First-principles data

At the r2SCAN meta-GGA level, Ba2MgP2 (Cmc21) shows an effective mass of electrons of 0.47 m_e.
According to DFT (PBEsol), Zn6Hg2S6TeSe (Imm2) (-1.6% biaxial strain in the (001) plane) has an effective mass of electrons of 0.09 m_e.
According to r2SCAN meta-GGA, LaBi₄ScO₉ (Cm) has an effective mass of electrons of 0.45 m_e.
In the lab, unstrained TiO2 (anatase, I41/amd) shows an electron mass of 1 m_e (approximate). According to DFT (PBEsol), ramsdellite-type titania (-1.5% uniaxial strain along [010]) has an effective mass of electrons of 2.38 m_e.
At the DFT (PBEsol) level, CaLa₂ZrO₆ (R3̄) (remark: doubtful) shows an effective mass of electrons of 2.56 m_e.
At the DFT (PBEsol) level, AlBN2 (P-4m2) (+3% biaxial strain in the (110) plane) shows an effective mass of electrons of 0.42 m_e.
According to r2SCAN+rVV10, stannite-type CuMn₂InSe₄ (I4̄2m) (-1% uniaxial strain along [110]) has an effective mass of electrons of 0.23 m_e.
According to TASK, Cs₂N₃I (P4/mbm) has an effective mass of electrons of 0.99 m_e.
At the TASK level, BaScAgTe₃ (Cmcm) shows an effective mass of electrons of 0.73 m_e.
At the DFT (PBEsol) level, Zn₅HgS₆ (P1) shows an effective mass of electrons of 0.13 m_e.
At the DFT (PBEsol) level, Mg₂Cd₅Se₂Te₅ (R3m) shows an effective mass of electrons of 0.08 m_e.
According to LAK, RbKSnCl₆ (I4̄) has an effective mass of electrons of 0.55 m_e.
At the r2SCAN+D3(BJ) level, C₆H₁₂ (P2₁/c) shows an effective mass of electrons of 1.98 m_e.
According to r2SCAN meta-GGA, Ba₅Bi₂OSe (P4/mmm) has an effective mass of electrons of 0.25 m_e.
According to DFT (PBEsol), Ag₂InAsS₄ (I4̄) has an effective mass of electrons of 0.46 m_e.
According to HLE17, SO2Cl2 (Fdd2) (at 1 GPa) (remark: doubtful) has an effective mass of electrons of 2.06 m_e.
At the rev-vdW-DF2 level, HfO3 (Cmcm) shows an effective mass of electrons of 1.00 m_e.
At the rSCAN level, SrS (Pm-3m) (at 3 GPa) shows an effective mass of electrons of 0.35 m_e.
At the v2-sregTM level, MgHgZn3S5 (Imm2) shows an effective mass of electrons of 0.19 m_e.
At the DFT (PBEsol) level, Cs₂CaClI₃ (Immm) shows an effective mass of electrons of 0.33 m_e.
At the r2SCAN meta-GGA level, InAl₄Sb₅ (Imm2) (remark: doubtful) shows an effective mass of electrons of 0.30 m_e.
According to DFT (PBEsol), B-tantala (+2% biaxial strain in the (100) plane) (remark: doubtful) has an effective mass of electrons of 1.35 m_e.
At the mBJ level, Li₇SbO₆ (R3) shows an effective mass of electrons of 0.94 m_e.
At the r2SCAN meta-GGA level, Sn₂CdZnSe₄ (I4̄2m) shows an effective mass of electrons of 0.30 m_e.
According to r2SCAN meta-GGA, Au2CdGeS3Se (Cm) has an effective mass of electrons of 0.37 m_e.
According to DFT (PBEsol), Fr₂KInCl₆ (Fm3̄m) has an effective mass of electrons of 0.48 m_e.
According to DFT (PBEsol), BaHfSb₂O₈ (P3̄m1) has an effective mass of electrons of 0.42 m_e.
At the optB88-vdW level, InAsSSe₂ (P3m1) shows an effective mass of electrons of 0.21 m_e.
At the DFT (PBEsol) level, RbFeF6 (R-3) (remark: doubtful) shows an effective mass of electrons of 5.29 m_e.
According to r2SCAN meta-GGA, Ga₃B₃As₄P₂ (P3m1) has an effective mass of electrons of 0.26 m_e.
According to AM05, AlPTe₂Se₂ (P1) has an effective mass of electrons of 0.65 m_e.
At the HSE06 hybrid DFT level, Mg₂HgZnSe₃S (Cm) (at 4.5 GPa) shows an effective mass of electrons of 0.18 m_e.